* amorphous In-Ga-Zn oxide (In:Ga:Zn = 3:2:1), In atom (bonded to 6 O; 3.88 Å from the defect) at an O vacancy (charge +2; the missing O was bonded to 1 In and 2 Ga; nearest metals In at 2.3 Å, Ga at 2.3 Å, Ga at 2.4 Å, In at 2.9 Å and In at 3.4 Å): LAK on r²SCAN geometries (remark: such values missed their lab check, which had only other elements; a learned potential made the glass; includes a lasting rearrangement of the glass) quadrupole coupling C_Q of ¹¹⁵In 177 MHz
* orthorhombic rhodium silicide (Pnma), Ru diffusing by the vacancy mechanism, on Rh's site, paired with a vacancy of Rh, axes b < a < c: PBEsol on r²SCAN geometries (remark: the same calculation in r2SCAN missed its lab check) activation energy of diffusion at a fixed vacancy concentration 2.85 eV
* monoclinic zirconium dioxide, complex of an Y substitutional on Zr and a Sc substitutional on Zr, charge -1, spin 1/2, about C1 symmetry, nucleus: Zr with 7 O at 2.06 to 2.19 Å, 2.18 Å from the atom with the most spin: HSE06 (remark: this charge is never the stable one; the isotropic part is numerically unsure by about 3 MHz; the isotropic part lacks core polarization) isotropic ⁹¹Zr hyperfine coupling a 10.8 MHz
* OH-covered 4H-SiC (0001) face (one OH per topmost silicon atom), O atom (bonded to C and Al; accepting 2 H bonds from O) of intact adsorbed AlMe2(OiPr), coverage 1.02 per nm²: HSE06 ΔSCF on r²SCAN+rVV10 geometries (remark: not checked against measurements; an idealized termination) core-level O 1s binding-energy shift (relative to O bonded to C and Al in gaseous AlMe2(OiPr)) -0.64 eV
* reaction (Cp)* → cyclo[CCHCHCHCH]* + H* on Mo/N-terminated β-Mo2N(001): rev-vdW-DF2 C-H distance in the transition state (breaking bond) 1.72 Å, magnitude of the transition state's imaginary frequency (rigid slab) 777 cm-1, net Bader charge on the adsorbate in the transition state -1.04 e, zero-point correction to the forward barrier -0.13 eV
* aqueous oxidation of the Si-Si bond of SiF3-SiH2BH3⁻ (a cluster model of boron-doped silicon) by HO2⁻, 3 further explicit waters, etchant at 1 mol/L, multistep oxidation: ωB97M-V/SMD//B3LYP-D4 (remark: this method missed its lab check; continuum solvation is poor at so high a charge) electronic energy of the reactant complex relative to the separated reactants -25.2 kJ/mol, electronic energy of the intermediate relative to the separated reactants (adduct) -86.0 kJ/mol, electronic energy of the second transition state relative to the separated reactants (Si-O forms, Si-Si breaks, O-O breaks and H transfer) -35.1 kJ/mol, electronic energy of the product complex relative to the separated reactants -649.8 kJ/mol
* cubic nickel monoaluminide (Pm-3m), Nb substitutional on Al, rich limits set by the pure elements or spontaneous vacancies, ignoring other compounds: PBEsol on r²SCAN geometries (remark: not checked against measurements) solution energy (Ni-rich, Nb from bulk Nb) 0.17 eV, solution energy (Al-rich, Nb from bulk Nb) 1.29 eV
* *SiHF2 → *SiHF + *F over Pt(111): RPBE//rev-vdW-DF2 (remark: not checked against measurements) reaction energy (each species adsorbed separately) 1.57 eV
* interstitial Zn near the a-Al2O3/a-InGa3Zn2O8 interface, 0.7 Å into the amorphous InGa3Zn2O8 from interface 2, bonded to 4 O at charge +2: HSE06 (remark: one site in one model; shallow levels aren't counted; includes a wider rearrangement of the stack) stable charge across the gap of amorphous InGa3Zn2O8 2 e
* Pd on Ti's site in amorphous Ti47N33O20, mean over sites: PBEsol on r²SCAN geometries (remark: not checked against measurements; a learned potential made the glass; only 2 sites gave a value; sites were chosen for an easy hop of the host's atom) binding energy to a neighbouring Ti vacancy (positive if they attract) -0.44 eV, activation energy of the vacancy hop relative to Ti's own (barrier difference less binding) -0.35 eV
* gaseous VOBr, name: bromooxovanadium: binary-encounter-Bethe (BEB) theory on G0W0 levels//ωB97X-D3(BJ) (remark: not checked against measurements) total electron-impact ionization cross section at 10 eV 0.0391 Å², total electron-impact ionization cross section at 12 eV 0.594 Å², total electron-impact ionization cross section at 15 eV 2.10 Å², total electron-impact ionization cross section at 20 eV 4.33 Å², total electron-impact ionization cross section at 30 eV 7.08 Å², total electron-impact ionization cross section at 50 eV 9.19 Å²
* a-InGaZnO (In:Ga:Zn = 1:2:1), O atom (neighbours Ga at 1.85 Å (which has 4 O), Zn at 1.92 Å (4 O), In at 2.06 Å (4 O); 3.03 Å from the defect) at an O vacancy (charge 0; the missing O was bonded to 1 In, 1 Ga and 1 Zn; nearest metals Ga at 1.7 Å, Zn at 1.7 Å, In at 2.9 Å, Ga at 3.1 Å and Ga at 3.2 Å): HSE06 on r²SCAN geometries (remark: such values missed their lab check; a learned potential made the glass; includes a lasting rearrangement of the glass) quadrupole coupling C_Q of ¹⁷O 6.08 MHz, field-gradient asymmetry η 0.63
* hydroxylated anatase TiO2(001), with 4.7 terminal OH per nm², surface Ti atom (bonded to 5 O, and to O of the adsorbate; 1.6 Å below the adsorbate-free surface's top heavy atom) beside the adsorbed product of the step OH* + HCOOH → O2CH* + H2O, coverage 0.78 per nm²: PBEsol ΔSCF on r²SCAN+rVV10 geometries (remark: the real surface's full reconstruction is left out; its calibration, in a metal, may not carry over; the product may have lower forms; less sure for a transition metal in a compound) core-level Ti 2p3/2 binding energy (from the vacuum level of the adsorbate-free surface, calibrated to one measured line) 463.16 eV
* Al–N(CH3)2 bond cleavage in Al(N(CH3)2)2F* giving Al(N(CH3)2)F* + N(CH3)2* on the Al termination of Ni2Al3(10-11): r²SCAN+rVV10//rev-vdW-DF2 (remark: the same calculation in rev-vdW-DF2 missed its lab check) activation barrier from the adsorbed reactant 0.89 eV, energy of the transition state relative to the gas-phase reactant -2.68 eV
* monoclinic hafnia, complex of a Ta substitutional on Hf and a Ba substitutional on Hf, net spin 1 μB at charge +2 and 0 μB at charge +1: DD-r²SCAN (remark: the host also self-traps holes; from an extrapolated curve; such barriers missed their lab check, and real ones can be far lower) classical capture barrier from the configuration-coordinate curves (hole capture at charge +1) 0.01 eV, Marcus capture barrier (hole capture at charge +1) 0.03 eV
* a parallel bilayer of WSi2N4 sliding from AbBcBbA BcCaCcB to AbBcBbA CaAbAaC stacking, at -4% biaxial strain, sites lettered from the bottom, anions in capitals: LDA (remark: not checked against measurements) lattice constant (fixed at the lone layer's with this strain) 2.770 Å, change in the electrostatic potential step (vacuum above minus below) -165.1 mV, switchable 2D polarization (half the magnitude of the change in the vertical dipole per area) 0.731 pC/m, sliding barrier 6.64 meV per unit cell, sliding barrier per area 1.000 meV/Å², peak interlayer shear stress 315 MPa